First-principles data

crystal; symmetry; case; experiment; functional; remark; result
SrCaY2Au4Zn4; No. 12; +1.2% biaxial strain parallel to (001); -; PBEsol; doubtful: the average over energy may be far from the value at the Fermi level itself, and can even change the other way; D(E) averaged from about 0.4 eV below to about 0.4 eV above EF 0.624 states/eV per atom
Ag4In3SnSb4; No. 6; -; -; PBEsol; doubtful: the k-mesh, or the interpolation on it, may be too coarse; "D(E) averaged from about 0.4 eV below to about 0.4 eV above EF 0.399 states/eV per atom; max. Γ phonon freq. (computed cell) 152.9 1/cm"
RuNi2Al2Ge; I4/mmm; -; -; LDA; -; D(E) averaged from about 0.4 eV below to about 0.4 eV above EF 0.444 states/eV per atom
HfZr2Ag; No. 65; -; -; PBEsol; -; D(E) averaged from about 0.4 eV below to about 0.4 eV above EF 0.829 states/eV per atom
ordered Ta0.5Nb0.5N; No. 38; -; -; PBEsol; -; "D(E) averaged from about 0.4 eV below to about 0.4 eV above EF 0.197 states/eV per atom; modulus of rigidity (Hill average) 221.4 GPa; VRH Young's modulus 549.1 GPa; max. Γ phonon freq. (computed cell) 668.0 1/cm; ΔH_mix relative to NbN (P63/mmc) and TaN (P63/mmc) -5.440 meV/atom; ν (Hill average) 0.240"
PtPdNi4; No. 216; -; -; HSE06; doubtful: the run may have ended in a false, metastable or unconverged electronic or spin state; "D(E) averaged from about 0.4 eV below to about 0.4 eV above EF 0.456 states/eV per atom; spin polarization around the Fermi energy -56.80 %; largest local spin magnetic moment μ_spin 0.888 Bohr magnetons"
MnAu; No. 123; -; ordered moment = 4.6 μB (CsCl type, tetragonally distorted at room temperature, for Mn, extrapolated to 0 K); PBEsol; -; "D(E) averaged from about 0.4 eV below to about 0.4 eV above EF 0.594 states/eV per atom; max. Γ phonon freq. (computed cell) 197.6 1/cm; largest local spin magnetic moment μ_spin 3.848 Bohr magnetons"
TaPd3Si2; No. 123; -; -; r²SCAN; -; "D(E) averaged from about 0.4 eV below to about 0.4 eV above EF 0.584 states/eV per atom; max. Γ phonon freq. (computed cell) 282.6 1/cm"